Calculated properties

AlGa5Mg6 (space group Immm, No. 71), neutral vacancy on the gallium sublattice (V_Ga) (site 1 of 3), 36-atom simulation cell / DFT-PBEsol / electronic density of states near the Fermi level (within about 0.4 eV) 0.366 states/eV per atom
C3NH5Br (space group P-1, No. 2), 2D sheet, 2-layer slab / rVV10 / calculated Eg^dir 3.632 eV
Mo2SSeTe2, neutral Se vacancy in a sheet, 36-atom cell, from the pure elements / SevenNet-l3i5+D3(BJ) (machine-learned potential) / defect formation enthalpy ΔHf 2.24 eV
heazlewoodite-type Ni3Se2, (10-10) surface plane, 6.9 Å thick film / MS1 (remark: doubtful: it includes the strain energy of another functional's geometry) / surface energy per unit area 0.87 J/m2